First-principles data

rev-vdW-DF2 run on elementary step Ir(CO)4* + * → Ir(CO)3* + CO* on Ir(111) finished: breaking Ir-O bond distance at the TS = 2.77 angstrom, TS imaginary mode frequency with a frozen slab (absolute value) = 109 cm-1, net charge on the adsorbate at the saddle point (Bader partitioning) = -0.45 e, ZPVE correction to the forward barrier height = -0.02 eV